First-principles data

r2SCAN+rVV10 predicts that NH4Y(C2O4)(SO4)·H2O [P21/c] has an electron band mass of 3.80 m0.
r2SCAN+U+rVV10 predicts that Cs2CaMnI6 [#164] has an electron band mass of 2.40 m0.
r²SCAN predicts that CsIrZnH6 [P312] has an electron band mass of 1.20 m0.
r²SCAN gives AgScMo2O8 [#164] an electron band mass of 2.20 m0.
r²SCAN predicts that Ba5Ta2O9Cl2 [P63/mmc] has an electron band mass of 0.75 m0.
r2SCAN+rVV10 predicts that C7H10N2O6 [#15] has an electron band mass of 6.10 m0.
r²SCAN predicts that Mg2ZrS4 [#91] has an electron band mass of 0.83 m0.
r²SCAN predicts that FeGeSe [P21/c] has an electron band mass of 1.60 m0.
r²SCAN predicts that VTe4O12 [#1] has an electron band mass of 2.70 m0.
r2SCAN+rVV10 predicts that CsAgBr2 [#63] has an electron band mass of 0.34 m0.
r2SCAN+U predicts that CuNi2AsO6 [#146] has an electron band mass of 9.80 m0.
r2SCAN+rVV10 gives Li2Ba2SbP [#187] an electron band mass of 0.43 m0.
r²SCAN predicts that CaSeO3 [#11] has an electron band mass of 2.00 m0.
r2SCAN+rVV10 gives CsKAgSb [#11] an electron band mass of 0.39 m0.
r²SCAN predicts that Ag6PdF8 [#162] has an electron band mass of 0.45 m0.
r²SCAN gives Ra2LaAmO6 [I4/m] an electron band mass of 22.00 m0.
r²SCAN predicts that Tl2Ag2PtO6 [C2/m] has an electron band mass of 0.55 m0.
r2SCAN+rVV10 predicts that RbCdGeP2 [#2] has an electron band mass of 0.69 m0.
r2SCAN+rVV10 gives C20H22O4 [#5] an electron band mass of 9.10 m0.
r2SCAN+U+rVV10 predicts that KTl2CrBr6 [#148] has an electron band mass of 2.20 m0.
r²SCAN gives CeRhAs [#62] an electron band mass of 8.70 m0.
r²SCAN predicts that SrBi2OsO8 [Cmmm] has an electron band mass of 0.41 m0.
r2SCAN+rVV10 gives Cs3Hg2Br7 [#65] an electron band mass of 0.28 m0.
r2SCAN+rVV10 predicts that Sr3Ce2PuAs6 [C2/m] has an electron band mass of 39.00 m0.
r²SCAN predicts that RbK(O2)2 [#12] has an electron band mass of 1.70 m0.
r²SCAN predicts that LiFeN [#62] has an electron band mass of 0.70 m0.
r²SCAN predicts that Ag3AuO2 [#166] has an electron band mass of 1.10 m0.
r2SCAN+rVV10 predicts that C11H8AgN5O3 [#2] has an electron band mass of 5.40 m0.
r²SCAN predicts that Ag2ZrSe2S [#12] has an electron band mass of 1.70 m0.
r²SCAN gives SrLaS2F [#129] an electron band mass of 0.50 m0.
r2SCAN+rVV10 gives Rb2Pa2S5 [Cmce] an electron band mass of 7.60 m0.
r2SCAN+rVV10 predicts that Cs2NaAlBi2 [#72] has an electron band mass of 0.13 m0.